Calculated properties

InGaZnO4 (amorphous, quench rate = 270 K/ps), O atom (bonded to 1 In and 2 Zn; 3.51 Å from the defect) at interstitial H (charge -1; as H on metal; nearest metals Zn at 1.7 Å, Zn at 1.7 Å, Zn at 2.4 Å, Zn at 2.5 Å and Zn at 3.0 Å) / HSE06 on r²SCAN geometries (remark: such values missed their lab check; a learned potential made the glass; usually not the lowest form at this charge) / oxygen-17 quadrupolar coupling C_Q 5.06 MHz
O3 adsorbed on hydroxylated α-Al2O3(0001) with 15.3 × 10¹⁴ bridging OH per cm², coverage 0.73 × 10¹⁴ cm⁻², molecular state / r²SCAN+rVV10 (remark: the gap nearly closes, so it's sensitive to the cell and method) / substrate deformation energy E_def,sub 0.02 eV / distortion energy of the adsorbate, E_dist,ads 0.01 eV / interaction energy (E_int) of the distorted fragments, adsorbate and surface -0.49 eV / adsorption energy contribution from nonlocal vdW correlation -0.15 eV / ZPE change on adsorption 0.03 eV / highest harmonic ν̃ of the adsorbate 1174 cm-1
S substituting for Ni at the Σ3 (112)[1-10] symmetric tilt grain boundary in CsCl-type NiAl, substituting for Ni 0.5 Å from the boundary plane, one solute atom per 0.80 nm² / r²SCAN (remark: not checked against measurements) / solute binding energy relative to a substitutional site in bulk NiAl, negative if bound -0.79 eV
wurtzite GaN (P63mc), point defect Na_i, lowest-energy structure on the migration pathway / GGA-PBEsol (remark: not checked against measurements) / lowest principal value of the force dipole tensor at defect charge q = +1, Fermi level at the top of the valence band (positive when it dilates the crystal) 8.2 eV / elastic dipole tensor, middle principal component, q = +1, E_F at VBM, positive if the defect expands the lattice 15.4 eV / largest principal value of the elastic dipole tensor in charge state +1 with the Fermi level at the VBM (positive for lattice expansion) 15.4 eV
CH2_ads on rhodium (211) / optB88-vdW//rev-vdW-DF2 (remark: the same calculation in rev-vdW-DF2 missed its lab check) / formation energy relative to CH4(g) and H2(g) 0.52 eV
gaseous CoOCl, name: chlorooxocobalt / ωB97X-D3(BJ) / Hirshfeld charge on Co 0.57 e / Hirshfeld charge on O -0.29 e / Hirshfeld charge on Cl -0.28 e / Hirshfeld atomic spin population of cobalt 2.90 / Hirshfeld atomic spin population of oxygen 1.00 / Hirshfeld atomic spin population of chlorine 0.10
*SiClI3 → *SiI3 + *Cl on Mo3Si(110) (Si-terminated) / harmonic transition-state theory on r²SCAN+rVV10//rev-vdW-DF2 (remark: the same calculation in rev-vdW-DF2 missed its lab check on barriers; only an estimate, as no saddle converged; further bonds break past the saddle) / 200 °C forward rate constant, log10(k/s⁻¹) 4.3 / 300 °C forward rate constant, log10(k/s⁻¹) 5.9 / 400 °C forward rate constant, log10(k/s⁻¹) 7.0 / lg(k_rev/s⁻¹) at 300 °C, site-normalised, unit coverages 3.8 / log10 of the reaction probability per incident gas molecule at 300 °C 0.0
elementary step CH2CO* + * → CH2C* + O* on Ru(0001) / rev-vdW-DF2 / transition-state C–O bond length for the bond being broken 1.80 Å / transition-state imaginary-mode wavenumber with immobile slab atoms, sign dropped 527 cm-1 / transition-state net Bader charge of the adsorbate -0.99 e / zero-point energy contribution to the forward activation barrier -0.06 eV
beta-Si3N4 (P63/m), point defect H_i, lowest-energy structure on the migration pathway / r²SCAN (remark: not checked against measurements) / defect relaxation volume in charge state +1 at E_F = E_VBM 2.0 Å3 / trace of the relaxation volume tensor for q = +1, E_F at the CBM 4.3 Å3
hydroxylated monoclinic HfO2(-111), with 2.3 terminal OH and 2.3 bridging OH per nm², reaction O-H* + AlCl3 → O-AlCl2* + HCl (first ligand exchange), calculated in a cell of 1.31 square nanometers / r²SCAN+rVV10 (remark: not checked against measurements; other bonds change too) / reactant adsorption energy (negative if bound) -3.48 eV / net energy change from isolated reactants to isolated products -2.08 eV
CH3C(CH2)NC(CH3)NCCH2 adsorbed on Ni-terminated δ-Ni2Si(100) (axes b < a < c) / rev-vdW-DF2 (remark: this method missed its lab check) / adsorbate binding energy (negative = attractive) -3.56 eV / E_f [CH4(g)/NH3(g)/H2(g) reference] 6.90 eV
Ir + Ir system (two neutral atoms in free space), most stable electronic state found, E = 0 for the dissociated atoms / scalar-relativistic r²SCAN (remark: not checked against measurements) / interaction energy at a separation of 1 Å 307.7 eV
wurtzite-structure AlN with 6.25% cation-site occupancy by hafnium and 2.08% charge-compensating metal-site vacancies, (0001) growth plane, 0% biaxial strain, disorder represented by a single quasi-random Al44Hf3N48 supercell / r²SCAN+rVV10 / average effective coordination number of Al 4.0 / average bond length l_av of Al 1.892 Å / average effective coordination number of Hf 4.2 / average bond length l_av of Hf 2.047 Å / average effective coordination number of N 3.9 / average bond length l_av of N 1.898 Å
clean AlN(11-20), neutral Si atom on Al's site, 1.07 nm² cell / r²SCAN+rVV10 (remark: includes a rearrangement of the surface; the reference has a trapped carrier, so it depends on that one's depth) / mean length of the Si atom's bonds to the host (in the fourth atomic layer) 1.77 Å
gas-phase formation of SiHCl(CH3)2 and CH3SiH2SiH3 from SiCl(CH3)3 and Si2H6 via ligand exchange / CCSD(T)//ωB97X-D3(BJ) (remark: not checked against measurements) / enthalpy of activation at 298 K (singlet pathway, from separated reactants) 286.8 kJ/mol
antiparallel-stacked PtSe2 bilayer in the AbC AcB configuration, notation starts at the bottom, capitals mark anions, subject to a perpendicular field D/ε0, positive when directed upward, structure kept fixed, step is the potential change from the lower vacuum to the upper, net of the bare applied-field drop / r²SCAN+rVV10 (remark: not checked against measurements) / potential step ΔV under a vertical field of -2 V/nm -1922.6 mV / potential step ΔV under a vertical field of -1 V/nm -920.7 mV / potential step ΔV under a vertical field of -0.4 V/nm -319.9 mV / potential step ΔV under a vertical field of 0 V/nm 80.6 mV / potential step ΔV under a vertical field of 0.4 V/nm 481.3 mV / potential step ΔV under a vertical field of 1 V/nm 1081.9 mV
tetragonal (P42/nmc) ZrO2 with La on 3.12% of the cation sites, Gd on 3.12% of the cation sites and compensating vacancies on 1.56% of the O sites, stress-free, one quasi-random Zr30LaGdO63 cell / r²SCAN+rVV10 / volume/cation 34.04 Å3
O dangling bond on a single Si near the SiO2/Si(111) interface (model 2), a-SiO2 side of interface 2, d = 0.7 Å / r²SCAN (remark: one site in one model; the same calculation in HSE06 missed its lab check) / (0/-1) charge transition level above the Si VBM 0.16 eV
gas-phase dissociative electron attachment e⁻ + InBr3(NCMe) → InBr3⁻ + MeCN, NCMe: acetonitrile / r²SCAN-D4//ωB97X-D3(BJ) (remark: not checked against measurements) / thermodynamic threshold (T = 0 K) -1.67 eV
gas-phase dissociative ionization e⁻ + InCl3(NMe3) → InCl3 + NMe3⁺ + 2 e⁻ / r²SCAN-D4//ωB97X-D3(BJ) (remark: not checked against measurements) / thermodynamic threshold (T = 0 K) 9.01 eV
gaseous Ti(NCO)(OMe)3, name: (isocyanato)trimethoxotitanium / ωB97M-V without VV10//ωB97X-D3(BJ) / permanent dipole moment 5.31 D
oxygen interstitial (O_i) in amorphous Ga2O3, charge state q = -1, O with Ga neighbors at 1.82 Å, 1.98 Å and 1.99 Å / r²SCAN (remark: a learned potential made the glass; a lower form of another sort isn't counted) / atoms-in-molecules (AIM) charge on that oxygen atom -1.16 e
(OH + H)/Si0.5Ge0.5(100) (one Si–OH and one Ge–H per dimer, alternate sides of the row), etch step (*Ge)(*GeH)(*Si)Si(OH) + HF(g) + H2O(g) → (*GeH)(*Si)SiF(OH) + *GeH + H2O(g) (HF breaking the Si-Ge back bond, with H2O as the proton's relay), reactant geometry at Si: r(Si–O) = 1.66, r(Si–Si) = 2.36, r(Si–Ge) = 2.39 and 2.47 Å, scissile bond 2.39 Å, A_cell = 1.22 nm² / r²SCAN+rVV10 (remark: one random arrangement of the alloy) / vibrational zero-point correction to ΔE‡ with respect to the pre-reaction adsorption complex -0.20 eV / ΔZPE (separated reactants → TS) 0.00 eV / ZPVE correction to ΔE_coads of the two molecules in the pre-reaction state 0.21 eV / ΔZPE of reaction (isolated reactants to isolated products) 0.03 eV
gaseous NiCl2(OMe2) / PBE0-D3(BJ) / spin-state splitting E_BS-singlet − E_triplet 56.3 kJ/mol
silanol-terminated SiO2 (α-cristobalite, (101) face) with 4.9 single ≡Si–OH sites per nm², C atom (in C7H12HfNO; bonded to H, 2 C and Hf; one of 5 alike) of the adsorbed product of the step O-Hf(C5H5)(NMe2)2* + H2O → O-Hf(C5H5)(NMe2)(OH)* + HNMe2 (earlier: HfCp(NMe2)3 binds at O-H and loses NMe2 as HNMe2), adsorbate coverage of 0.61 per nm² / HSE06 ΔSCF on r²SCAN+rVV10 geometries (remark: its lab check passed, but had no case like this; the product may have lower forms) / binding energy E_b of the carbon 1s level with respect to the vacuum level of the surface without adsorbates (calibrated to one measured line) 290.39 eV
the reaction Ti(C6H6)2* → Ti(C6H6)* + C6H6* on Al-terminated Al3Ti(110) / RPBE//rev-vdW-DF2 (remark: DFT didn't follow the whole path; the reactant is unbound in this method, so this means little) / activation energy from the adsorbed reactant 0.72 eV
gas-phase reaction HfCl4 + Si(CH3)(OSiH3)3 → Hf(CH3)Cl3 + SiCl(OSiH3)3, second reactant: a molecular model of a methyl; surface modeled: a low-k organosilicate / ωB97X-D3(BJ) (remark: another of the model's groups binds in the highest saddle, which may lie too low) / entropy of activation at 298 K with respect to the free reactants (singlet channel, 1 bar standard state) -212.6 J/(mol K) / ΔE_ZPE (singlet TS minus separated reactants) 4.8 kJ/mol
28° (-5 5 -6)/(-1 1 -4) asymmetric grain boundary in θ-CuAl2 / PBEsol + Landauer transport (remark: the same calculation in r2SCAN missed its lab check on pure metals' clean boundaries; may not be converged) / RA product 1.16 fΩ m² / average probability that an electron coming from the (-5 5 -6) grain is reflected 53.3 % / average probability that an electron coming from the (-1 1 -4) grain is reflected 57.2 % / Landauer conductance per unit area 0.4760 ×10¹⁵ S/m²
free-standing Hf0.5Zr0.5O2 slab (parent phase: polar orthorhombic Pca21, orientation: (111), cation layers: 5), polar axis c, Hf and Zr in alternate planes, with 1 × (O²⁻ added on the positive face and O²⁻ taken off on the negative face) per 45 Å² cell / LDA on r²SCAN+rVV10 geometries (remark: not checked against measurements; it may have no barrier to the lower form; only metastable) / vacuum-level shift on going from the negatively to the positively polarised face 2.67 eV
Al(SiH3) + H⁻ channel of DEA to gaseous AlH(SiH3) / ωB97M-V//ωB97X-D3(BJ) (remark: not checked against measurements) / thermodynamic threshold (T = 0 K) 1.28 eV
one rhodium atom on an unsupported 1T-HfS2 monolayer with two sulfur vacancies, one on each side, at the closest possible distance, relaxed adsorbed position, 46 atoms per periodic cell of the sheet / r²SCAN+rVV10 (remark: the spin state depends on the k-mesh) / highest occupied molecular orbital (HOMO) energy with respect to the vacuum on the atom's side of the sheet -5.01 eV / energy of the lowest unoccupied state referenced to the atom-side vacuum level -4.85 eV
gas-phase dissociative electron attachment e⁻ + Ir(Me-amd)(cod) → Ir(cod)⁻ + Me-amd, Me-amd: N,N'-dimethylacetamidinato, cod: 1,5-cyclooctadiene / PBE0-D3(BJ)//ωB97X-D3(BJ) (remark: not checked against measurements) / thermodynamic threshold (T = 0 K) 4.30 eV